DFT results

Formula  Space group  Case  Functional  Maximum atomic moment m_max within PBEsol+U+V [Bohr magnetons]
MnNbO4  I4_1md  element: Mn  PBEsol+U+V (U and V by linear response)  3.44
SrCrO3  P4/mmm  element: Cr  PBEsol+U+V (U and V by linear response)  1.70
MnBr2  I-42d  element: Mn  PBEsol+U+V (U and V by linear response)  4.44